Simulation summary

B7O3N5 [P-6m2]; r²SCAN; calculated E_g^dir: 5.37 eV
VOs intermetallic [Pm-3m, no. 221]; r²SCAN; G: 142 GPa; E-modulus: 367 GPa
Ca2Hf3O8 [C2/m]; r²SCAN; volume: 14.1 Å³ per atom
inverse trirutile Cr2WO6 [P42/mnm], (001) surface, slab: large; the study of adsorption in HSE06 (starting from r2SCAN's structures); OH adsorption energy (HSE06): 0.34 eV
anatase titanium dioxide [I41/amd, no. 141]; r2SCAN+U; density ρ: 3.86 g/cm³; formation energy with respect to competing phases: -151 meV/atom [experiment: density 3.9 g/cm³ (anatase)]
Y16Pt7Ge8 [Pm]; GGA-PBEsol; G: 42 GPa; E-modulus: 108 GPa
CsBa6HfRu4O18 [P-3m1]; HSE; calculated bandgap energy: 0.00 eV
iron cobalt boride Fe3Co2B3 [I-42m, no. 121]; r²SCAN; density ρ: 7.52 g/cm³; formation energy with respect to competing phases: 96 meV/atom; cohesive energy per atom: 5.42 eV/atom; DOS at E_F: 0.66 per eV per atom
FO5SSb [P21/c, no. 14]; DD-RSH-CAM; calculated electronic band gap from the dielectric-dependent range-separated hybrid DD-RSH-CAM: 5.83 eV
cesium copper hafnium telluride CsCuHfTe3 [Cmcm, no. 63]; HSE; calculated bandgap energy: 0.32 eV
gold aluminum oxide Au5Al6O12 [P2/m, no. 10]; r²SCAN; G: 75 GPa; E-modulus: 197 GPa
barium bismuth oxide Ba5Bi2O2 [P4/mmm, no. 123], (210) surface plane; r2SCAN+rVV10; E_surf: 0.61 J m⁻²
Sc2ZrGa intermetallic [P-3m1, no. 164]; r²SCAN; G: 43 GPa; E-modulus: 109 GPa
IrPtB [Pnma], (001) surface; r2SCAN+rVV10; vacuum work function: 5.41 eV
Na3C2As [P-3m1]; r²SCAN; density ρ: 2.41 g/cm³; formation energy with respect to competing phases: 16 meV/atom; cohesive energy per atom: 3.91 eV/atom; DOS at E_F: 0.11 per eV per atom
Al2Cu2Se3Te [Fmm2, no. 42]; HSE06+D3; magnetic moment per atom: 0.00 μB/atom